DFT results

At the vdW-DF-cx level, rhombohedral BaRhPd$_2$Ga$_4$ intermetallic in #166 shows a DOS within ~0.2 eV of E$_F$ of 0.472 states/eV per atom.
According to r²SCAN, the (100) surface of TaCo4Ga3 in I4/mmm (6.1 Å film) has a surface energy of 2.0 J/m².
At the OFR2 level, a neutral Ga-on-P antisite defect (Ga$_{\mathrm{P}}$) in tetragonal ordered Ga$_{0.2}$Al$_{0.8}$P$_{0.8}$As$_{0.2}$ in #82 (40-atom cell) shows a total spin magnetic moment of the cell of 1.995 μ_B and a highest spin magnetic moment among all atomic sites of 0.329 μ_B.
According to LC-ωPBE, Si-site Ge (Ge$_{\mathrm{Si}}$) in stannite Cu$_2$HgSiTe$_4$ in #121 (1 in 5) has a theoretical largest gap near E$_F$ of 5.500 eV and a theoretical gap between the highest occupied and lowest unoccupied levels of 5.500 eV.
According to GGA-PBEsol, Mg2YAu in Cmcm has a lowest optical phonon frequency at Γ (imaginary shown as negative) of 61.57 cm-1.
At the EAM (force field) level, a (110) slab of tetragonal Au$_3$Cu$_2$ intermetallic in #139 (8.0 Å film) shows a surface energy of 1.4 J/m². Experiment gives Cu0.4Au0.6 (alloy) a mean surface energy of 0.91 J/m² (1123 K).
At the HSE level, the (101) surface of Ti4CuBi2 in I4/mcm (8.7 Å film) shows a theoretical energy gap of 0.0 eV.
At the PBEsol+D3(BJ)+SOC level, Sr2SeBr2 in R-3m shows an effective mass of electrons of 0.71 mₑ.
At the GGA-PBEsol level, Ti3Pd2 in P4/mmm shows an atomic volume of 15 Å^3/atom.
According to BEEF-vdW, a neutral Ti-on-Be antisite defect (Ti$_{\mathrm{Be}}$) in B2 BeTi (64-atom cell) (remark: doubtful: the moment doesn't fit the electron count, so bands are partly filled on this k-mesh) has a total spin magnetic moment of the cell of 1.617 μ_B and a highest spin magnetic moment among all atomic sites of 0.752 μ_B.
According to r²SCAN, P-site Se (Se$_{\mathrm{P}}$) (5-fold site) in rhombohedral rubidium potassium zinc phosphide (Rb$_3$KZnP$_2$) in #160 (25% Se) has an a of 5.942 Å, a length of lattice vector c of 26.98 Å, an average distance from the dopant site to its nearest neighbor of 2.365 Å and a per-atom volume change ΔV/V$_0$ of 5.096 %.
At the GGA-PBEsol level, a (001) slab of orthorhombic SrCuSn$_2$ intermetallic in #63 (4.5 Å film) shows a DOS within ~0.2 eV of E$_F$ of 0.797 states/eV per atom.
According to HSE, the (100) surface of UCuAs2 in P4/nmm (5.9 Å film) has a total magnetic moment per atom of 0.6 μ_B/atom.
At the GGA-PBEsol level, the (010) surface of Ga2Ti2O7 in P21/c (9.8 Å film) shows an electron affinity (EA) of 4.5 eV.
According to PET-OMat-S (machine-learned potential), Si-site In (In$_{\mathrm{Si}}$) (site 8 of 8) in monoclinic ordered Hf$_{1.5}$Ti$_{1.5}$WSi$_4$ in #6 (1 in 16) has a substitutional energy of 1.8 eV.
According to r²SCAN, a (100) slab of monoclinic ZrTi$_4$Ir intermetallic in #12 (12.1 Å film) has a surface energy of 2.4 J/m².
At the r²SCAN level, N-site As (As$_{\mathrm{N}}$) in rhombohedral ordered Ca$_2$NCl$_{0.5}$I$_{0.5}$ in #166 (1 in 8) shows an a of 3.808 Å, a length of lattice vector c of 41.65 Å, an average distance from the impurity site to the 6 nearest atoms of 2.715 Å and a per-atom volume change ΔV/V$_0$ of 4.613 %.
According to r²SCAN+rVV10, MnFe2ZnN in P4/mmm has a total magnetic moment per atom of 1.6 μ_B/atom.
According to GGA-PBEsol, Ir substituting for Al in wurtzite AlN in P63mc (1 in 24) has a total spin magnetic moment of the cell of 2 μ_B.
At the LDA level, a sheet of monoclinic vanadium tin sulfide (VSnS$_4$) in #13 (2 layers) shows an E$_{vac}$ − E$_F$ of 6.1 eV.
At the r²SCAN level, a neutral missing Ti atom (v$_{\mathrm{Ti}}$) in cubic titanium phosphide (Ti$_4$P$_3$) in #220 (28-atom cell) shows an average outward displacement of the defect's nearest neighbors of -0.023 Å and a maximum atomic displacement in the host lattice of 0.099 Å.
At the r²SCAN+D3(BJ)-ATM level, a (001) slab of orthorhombic potassium thallium chloride (K$_2$TlCl$_3$) in #71 (13.3 Å film) shows a theoretical direct band gap of 4.293 eV.
According to GGA-PBEsol, Te substituting for Sb in GaAlSb2 in C222 (10% Te) has a DOS within ~0.4 eV of E$_F$ of 0.388 states/eV per atom.
At the PBEsol+SOC level, a (001) slab of monoclinic europium tin fluoride (EuSnF$_7$) in #4 (8.1 Å film) shows a total magnetic moment per atom of 0.7 μ_B/atom.